First-principles data

formula & symmetry & case & theory & remark & result \\
\hline
SnGePBr & - & atomically thin sheet & PBEsol & - & average in-plane Young's modulus of the sheet 64.20 N/m \\
ordered Ba$_{0.5}$Sr$_{0.5}$Zr$_{0.5}$Ti$_{0.5}$O$_3$ & Pm & - & PBE & doubtful & harmonic average of the effective mass of holes over crystal directions 1.389 m₀ \\
LiFeP & P4/nmm & neutral phosphorus vacancy defect (VP), cell size N$_{atoms}$ = 24 & PBEsol & - & average outward breathing displacement of the defect's nearest neighbours -0.130 Å; largest displacement magnitude among host-lattice atoms 0.130 Å \\
(11$\bar{2}$0) hexagonal zinc telluride surface & P6$_3$mc & 4.3 Å thick film & PBE & - & ⟨d$_{NN}$⟩ 2.587 Å; height difference between the highest and lowest nuclei in the film 2.588 Å; separation of the closest pair of atoms 2.587 Å \\
(001) α-zirconium monosilicide surface & Pnma & 10.6 Å thick film & PBEsol & - & electron work function 3.93 eV \\
Fe3Co2Ni & P4/mmm & (110) surface, 6.1 Å film & PBE & - & electron work function 4.83 eV \\
Nb$_4$CN$_3$ & Pm$\bar{3}$m & - & PBEsol & doubtful: the cell and its end members may not have kept one structure & energy of mixing ΔE$_{mix}$ (reference states: NbC and NbN, both in space group Fm$\bar{3}$m) -0.990 meV atom⁻¹ \\
GaAl2As3 & Imm2 & (010) surface, 18.1 Å film & PBE+D4 & - & electron affinity 4.00 eV \\
ZrTiN2 & P-6m2 & (11-20) surface, 7.7 Å film & PBEsol & - & electron work function 3.06 eV \\
Sn2GeSiO8 & C2 & - & PBE & - & effective mass of electrons 0.52 m₀ \\
Cs$_2$PbCdBr$_2$Cl$_4$ & P4/mmm & - & PBE & doubtful: the cell and its end members may not have kept one structure & energy of mixing ΔE$_{mix}$ (reference states: Cs$_2$PbCdCl$_6$ and Cs$_2$PbCdBr$_6$, both in space group P4/mmm) 2.336 meV atom⁻¹ \\
monoclinic bismuth antimonate & - & lead on the bismuth site (PbBi), 25% Pb doping & PBE & - & length of lattice vector a 12.14 Å; b-axis length 4.971 Å; lattice constant c 5.705 Å; ⟨d⟩ from the doped site to its 4 NNs 2.305 Å; relative change in mean atomic volume 1.529 % \\
ordered Cs$_{0.5}$Rb$_{0.5}$Cl & P4/mmm & - & PBEsol & - & ε$_s$ 6.3 \\
CaAu$_2$Cd & Fm$\bar{3}$m & - & r2SCAN+D4 & - & density of states within about 0.2 eV of the Fermi energy 0.368 states/eV per atom; mean Fermi velocity ⟨v$_F$⟩ 9.514 10⁵ m/s \\
HfZr$_2$Ti$_3$N$_6$ & Cm & sulfur on the nitrogen site (SN) (next to 1 Hf, 3 Ti and 2 Zr), 4.17% S doping & r2SCAN & - & length of lattice vector a 13.74 Å; b-axis length 3.147 Å; lattice constant c 6.282 Å; ⟨d⟩ from the doped site to its 6 NNs 2.424 Å; relative change in mean atomic volume 2.306 % \\
SrEuSi$_2$Ge$_2$ & Imm2 & - & PBEsol & - & average bond length from Si to its 3 closest atoms 2.424 Å \\